Within DFT-r2SCAN, tetragonal strontium tin sulfide (Sr4SnS5) [No. 87] is found to have an energy of formation of -2.0 eV/atom.